Simulation summary

Within rev-vdW-DF2 with spin-orbit coupling, 1L-MoSe<sub>2</sub>/1L-WSe<sub>2</sub>/1L-MoSe<sub>2</sub> (AbA CaC AcA from the bottom) (stacking listed bottom to top, anions in uppercase, layers strained to a common in-plane lattice constant) (remark: not checked against measurements) is found to have a layer-projected weight of the conduction band minimum (CBM) on layer 2 from the bottom of 42 % and a layer-projected weight of the conduction band minimum (CBM) on layer 3 from the bottom of 36 %.
a MoS<sub>2</sub>–WS<sub>2</sub>–MoS<sub>2</sub> trilayer slab with atomic planes in the sequence AbA BcB AbA (stacking listed bottom to top, anions in uppercase, layers strained to a common in-plane lattice constant) was studied in HSE06 on r2SCAN+rVV10 geometries (remark: not checked against measurements), where its layer-projected weight of the conduction band minimum (CBM) on layer 2 from the bottom equals 0.00 % and its layer-projected weight of the conduction band minimum (CBM) on layer 3 from the bottom equals 50 %.
Within rev-vdW-DF2 with spin-orbit coupling, 3L WSe<sub>2</sub> (AbA BaB AbA) (stacking notation starts at the bottom, capitals mark anions) (remark: not checked against measurements) is found to have a layer-projected weight of the conduction band minimum (CBM) on layer 2 from the bottom of 64 % and a layer-projected weight of the conduction band minimum (CBM) on layer 3 from the bottom of 18 %.